First-principles data

[r2SCAN] CaCu5-type SrCu5 in P6/mmm, (11-21) surface: work function = 3.30 eV
[r2SCAN] ScHfRh₂(111) in Fm3̄m: work function = 3.30 eV
[r2SCAN] NaCo2Al9 in P6/mmm, (20-21) surface, no spin: work function = 4.18 eV
[r2SCAN] HfIr(101̄) in P2₁/m: work function = 3.84 eV
[r2SCAN] Pt₂Ge(101) in I4/mmm: work function = 5.06 eV
[r2SCAN] MgCu₄Sb(100) in F4̄3m: work function = 4.49 eV
[r2SCAN+rVV10] BiSc₆Te₅(131) in C2/m: work function = 3.22 eV
[r2SCAN] Nb₂Co₃Ge(101̄0) in P6₃/mmc: work function = 4.67 eV
[r2SCAN] ZrCuSiP(111) in P4/nmm: work function = 4.16 eV
[r2SCAN] Sr2Au3Ge5 in Ibam, (101) surface: work function = 3.92 eV
[r2SCAN] SrNi₂Al₉(101̄1) in P6/mmm, spin polarisation off: work function = 3.68 eV
[r2SCAN] Nd2MnN3 in Immm, (110) surface: work function = 3.44 eV